TiSnO2 (space group R-3m) | r²SCAN+U+rVV10 | density 5.84 g/cm³ | energy above competing phases 201 meV/atom | states at Fermi level 0.17 per eV per atom
AlRhZrO5 (space group P-1) | r²SCAN | energy of formation -2.6 eV per atom
Lu2NiO4 (space group Cmc21) | r²SCAN+U (remark: the magnetic order is undecided) | net moment 0.3 μB per atom
Mg3TcRuIn5 (space group Cmcm), no spin | r²SCAN | volume 22 Å³ per atom
HfNbMn3Fe(0001) surface (space group P63mc) | r²SCAN | surface energy 2.3 J/m²
Sr2LaFe3O9 (space group P-3c1) | r²SCAN+U | net moment 0.0 μB per atom
MgAlGeN3 (space group P21) | r²SCAN | volume 11 Å³ per atom
Cr3Si4O12 (space group P-1) | r²SCAN+U+rVV10 | density 3.44 g/cm³ | energy above competing phases 60 meV/atom
ordered PbZr0.5Ti0.5O3(211) surface (space group P4mm) | r²SCAN | surface energy 1.0 J/m²
HfMnP (space group Pnma) | revTPSS | density 10.53 g/cm³ | states at Fermi level 0.33 per eV per atom
ordered BaSn0.5Si0.5As2 (space group I-42m) | r²SCAN+rVV10 | density 5.57 g/cm³ | cohesive energy 3.88 eV/atom
Na2AuInAs2 (space group P21/m) | r²SCAN+rVV10 | volume 22 Å³ per atom
Zr5C4Sb (space group P63/mmc) | GGA-PBEsol | net moment 0.0 μB per atom
BiRhO3 (space group Fd-3m), double counting: following, bands: r2scan, kelvin: 600 | r²SCAN+DMFT at 600 K | magnetic ions' share of the states at the poorer edge of the gap by DMFT, taken as 0 if there is no gap or a wide band sets it 0.00 %
Sr2MnWO6 (space group P21/c) | HSE | energy of formation -2.6 eV per atom
SiTeSe (space group P21/c) | r²SCAN+rVV10 | volume 30 Å³ per atom
Lu2RuO5 (space group Pnma) | r²SCAN | density 8.49 g/cm³ | energy above competing phases 175 meV/atom | cohesive energy 6.34 eV/atom
ordered NaHg0.5Zn0.5Br2(301) surface (space group I-42m) | r²SCAN | surface energy 0.1 J/m²
Sr4CuO5 (space group Pmmn) | r²SCAN | density 5.26 g/cm³ | energy above competing phases 10 meV/atom | cohesive energy 5.10 eV/atom
Sr6Ge (space group Cmmm) | r²SCAN | energy of formation -0.2 eV per atom
BaGa5Si3 (space group P21/m) | r²SCAN | volume 22 Å³ per atom
FeOBr (space group Pca21) | r²SCAN+U+rVV10 | gain of the lowest order found, collinear or not, over the try's own 8.7 meV per magnetic atom | gain of a non-collinear order with the crystal held 6.3 meV per magnetic atom | angle between the nearest spins that lie on no one line 100 ° | gain of a non-collinear order over the lowest collinear one 8.7 meV per magnetic atom | gain of a non-coplanar order over the lowest flat or collinear one 0.0 meV per magnetic atom | lead of the lowest order, collinear or not, over parallel spins 206 meV per magnetic atom
MnSi2 (space group P4/mmm) | the learned potential PET-OMATPES, at its own relaxed structure and not DFT's | volume in a learned potential, at its own relaxed structure 12.69 Å³ per atom | formation energy in a learned potential, at its own relaxed structures -0.228 eV per atom | energy above rivals in a learned potential, at its own relaxed structures 31 meV per atom
Nb4Mn2Ge (space group Cmmm) | r²SCAN | volume 16 Å³ per atom
ZrTi2O5 (space group C2/m) | r²SCAN+U | volume 12 Å³ per atom
PaBN (space group Cmcm) | r²SCAN | volume 12 Å³ per atom
Fe3GaIr2O9 (space group P63/mcm) | r²SCAN (remark: the magnetic order is undecided) | largest atomic moment 3.62 μB | magnetisation 0.36 T | lead of parallel spins over the best other order -309 meV per magnetic atom
Sc3InSe6 (space group I41/amd) | r²SCAN+rVV10 | volume 26 Å³ per atom
Sc2Pd3PtGa2 (space group Pn-3m) | r²SCAN | density 9.69 g/cm³ | cohesive energy 4.89 eV/atom | states at Fermi level 0.444 per eV per atom
K2Cu3Ni2F15 (space group R-3m) | r²SCAN+U | bulk modulus 96 GPa
SnSb2O7 (space group P21/c) | r²SCAN+rVV10 | theoretical band gap 1.2 eV
Cu2As2O7 (space group C2/c) | r²SCAN+U | largest atomic moment 0.75 μB | magnetisation 0.00 T | lead of parallel spins over the best other order -16 meV per magnetic atom